Computed values

SrNiC (P4/nmm) by r2SCAN+rVV10 → number of electrons in occupied 3d states per Ni atom 8.6, EF-referenced center of mass of the occupied Ni 3d partial DOS -3.06 eV, number of electrons in occupied 2p states per C atom 3.7, EF-referenced center of mass of the occupied C 2p partial DOS -4.12 eV